r²SCAN+rVV10 run on C8H3F2NO in P2_12_12_1, #19 finished: electric field gradient V_zz at O = -19.2 ×10²¹ V/m², O-site field-gradient asymmetry parameter = 0.37, unsigned quadrupole coupling constant (QCC) of O = 11.9 MHz, highest O NQR frequency = 3.48 MHz, electric field gradient V_zz at N = -8.44 ×10²¹ V/m², N-site field-gradient asymmetry parameter = 0.05